HSE06 predicts that Mn2SnSe4 in I-42m (on the lattice of Mn2GeSe4) has a net magnetization of 0.00 μB per atom.
SCAN+rVV10 gives KIn3Sb2Te2 in P-4m2 a ΔEf of -0.39 eV atom⁻¹.
r²SCAN predicts that Ag3Mn3VS8 in R-3m (+1.5% biaxial strain in the (0001) plane, other dimensions held) has a DOS near EF (about ±0.4 eV) of 0.326 states/eV per atom, a spin polarization near the Fermi level of 98.61 % and a maximum local spin moment of 3.748 μ_B.
PBEsol predicts that LiTaO2 in R3m has a ΔEf of -2.47 eV atom⁻¹.
v2-sregTM gives TaW3S2Se6 in P-6m2 a DOS near EF (about ±0.4 eV) of 0.178 states/eV per atom.
LDA gives Sc3CoPt2 in P4/mmm (at 4 GPa) a DOS near EF (about ±0.2 eV) of 0.650 states/eV per atom.
HSE06 predicts that Ca2CuF8 in C2/m (+2% biaxial strain in the (010) plane) has a calculated energy band gap of 1.05 eV.
r2SCAN+D3(BJ) predicts that NbOBr3 in Aem2 (on the lattice of VOBr3) has an average electron effective mass of 4.79 m₀.